Computed values

| compound | space group | case | method | remark | result |
|---|---|---|---|---|---|
| Cu<sub>5</sub>Ru | Pm, No. 6 | - | DFT-HSE06 | - | density of states within about 0.4 eV of the Fermi level 0.294 states/eV per atom |
| InCo<sub>2</sub>Y<sub>2</sub> | P4/mbm, No. 127 | - | HISS | doubtful: it relaxed to a cell whose proportions differ from the given one's by over 8% | net moment 0.45 μB/atom |
| TaW2S5Se | Cm | P substituting for S (site 3 of 3), 20% P | rSCAN | - | density of states within about 0.4 eV of the Fermi level 0.505 states/eV per atom |
| beryllium hydride (110) | I-42d, No. 122 | slab thickness = 11.1 Å | mTASK | - | electron affinity 0.56 eV |
| antifluorite magnesium germanide (110) | - | slab thickness = 13.5 Å | DFT (LDA) | - | surface energy 0.89 J/m2 |
| SnAg<sub>6</sub>Au<sub>5</sub> (001) | Immm, No. 71 | slab thickness = 12.3 Å | DFT-r2SCAN | - | mean distance to the nearest neighbour 2.865 Å; distance between the film's outermost nuclei 10.39 Å; shortest distance between two atoms 2.826 Å |
| GaAl<sub>2</sub>Li<sub>4</sub>BSe<sub>8</sub> | C2, No. 5 | - | DFT-PBEsol | doubtful: it relaxed to a cell whose proportions differ from the given one's by over 8% | hole mass (harmonic mean over directions) 0.493 m_e; energy of mixing from Li2AlBSe4 and Li2AlGaSe4 in the I-4 structure 8.221 meV/atom |
| Co<sub>4</sub>RuSi<sub>5</sub> | Cmmm, No. 65 | - | DFT-PBEsol | - | volume 10.9 Å³/atom |
| cadmium tin phosphide chalcopyrite | - | Bi-on-P substitution (BiP), on 1 of 16 sublattice sites | DFT-HSE06 | - | substitution energy 0.92 eV |
| Ag2HgGeS3Te | Cm | (010) surface, 12.0 Å film | DFT-PBEsol | - | electron affinity 4.83 eV |
| In<sub>4</sub>Ca<sub>9</sub>N | P-1, No. 2 | neutral N self-interstitial (N<sub>i</sub>), 28-atom host supercell, chemical potentials taken from the elemental phases | DFT-r2SCAN | - | defect formation energy -1.73 eV |
| Hf2RhAl3 | R-3m | neutral Al-on-Rh antisite, 24-atom cell | DFT (LDA) | - | density of states within about 0.4 eV of the Fermi level 0.746 states/eV per atom |
| SrBa | - | slab model of the (001) surface, ~10 Å thick, outermost Ba replaced by Cs | DFT-r2SCAN | - | density of states within about 0.2 eV of the Fermi level 1.279 states/eV per atom |
| SrLa2Cu6 | P6/mmm | (10-10) surface, 12.8 Å film | HSEsol | - | work function 3.18 eV |
| Co<sub>2</sub>LaSiP | I4mm, No. 107 | - | AM05 | - | density of states within about 0.4 eV of the Fermi level 0.753 states/eV per atom; spin polarisation near the Fermi level 11.45 %; largest spin moment on one atom 0.528 μB |
| GeSi<sub>11</sub>C<sub>2</sub> | R3m, No. 160 | P-on-C substitution (PC) (site 1 of 2), on 1 of 6 sublattice sites | DFT-PBEsol | - | substitution energy -2.19 eV |
| TiNbSi | P-62m | - | DFT-HSE06 | - | calculated band gap 0.00 eV |
| TiTaCN | R3m | O substituting for C, 1 in 7 | LAK | - | density of states within about 0.4 eV of the Fermi level 0.356 states/eV per atom |
| Sr2Ir4ZnSn3 | P-4m2 | neutral Ir-on-Sn antisite (4-fold site), 30-atom cell | rev-vdW-DF2 | - | density of states within about 0.4 eV of the Fermi level 0.494 states/eV per atom |
| InCuSc (11-20) | P6<sub>3</sub>/mmc, No. 194 | slab thickness = 9.0 Å | DFT-r2SCAN | - | surface energy 1.43 J/m2 |
| IrNbBa<sub>2</sub>O<sub>6</sub> | Fm-3m, No. 225 | Sr-on-Ba substitution (SrBa), on 1 of 8 sublattice sites | SOGGA11-X | - | calculated widest gap near the Fermi level 5.370 eV; calculated gap between filled and empty levels 5.370 eV |
| RhPt3 | I4/mmm | Ir substituting for Rh, 1 in 8 | r2SCAN+rVV10 | - | substitution energy 0.32 eV |
| SrO4Cl2 | - | neutral O vacancy in a sheet, 28-atom cell | MS0 | doubtful | electron affinity 1.86 eV |
| calcium molybdate | I4<sub>1</sub>/amd, No. 141 | neutral Ca vacancy defect (VCa), 48 atoms per supercell | DFT-PBEsol | - | net spin moment of the cell 2 μB; largest spin moment on one atom 0.174 μB |
| GdO<sub>2</sub> (010) | C2/m, No. 12 | slab thickness = 7.8 Å | DFT-PBEsol | - | mean distance to the nearest neighbour 1.952 Å; distance between the film's outermost nuclei 5.867 Å; shortest distance between two atoms 1.478 Å |
| GaCuPd<sub>6</sub> | P4/mmm, No. 123 | neutral C interstitial (C<sub>i</sub>), 32 atoms per supercell | DFT-HSE06 | - | density of states within about 0.4 eV of the Fermi level 0.535 states/eV per atom |
| Ru<sub>2</sub>TaTi | Cmmm, No. 65 | - | DFT-r2SCAN | - | lattice constant a 6.251 Å; lattice constant b 18.63 Å; lattice constant c 3.102 Å |
| AlCrHfC | P-6m2, No. 187 | neutral Al self-interstitial (Al<sub>i</sub>), 32-atom host supercell, chemical potentials taken from the elemental phases | DFT-HSE06 | doubtful: it includes the strain energy of another functional's geometry | defect formation energy 1.03 eV |
| GaIr<sub>3</sub>Hf<sub>3</sub>Ge<sub>2</sub> (10-10) | P-62m, No. 189 | slab thickness = 11.3 Å | DFT-r2SCAN | - | density of states within about 0.2 eV of the Fermi level 0.558 states/eV per atom |
| AlGa<sub>2</sub>As<sub>3</sub> | P3m1, No. 156 | neutral Ga vacancy defect (VGa) (site 1 of 4), 36-atom host supercell, chemical potentials taken from the elemental phases | DFT-PBEsol | doubtful | defect formation energy 3.23 eV |
| Al<sub>2</sub>S<sub>2</sub>Te | C2/m, No. 12 | - | r2SCAN+D3(BJ) | - | mean distance from Te to its 4 nearest neighbours 2.883 Å |
| Ni<sub>2</sub>YSb<sub>2</sub> | P4/nmm, No. 129 | - | r2SCAN+rVV10 | - | volume 19.0 Å³/atom |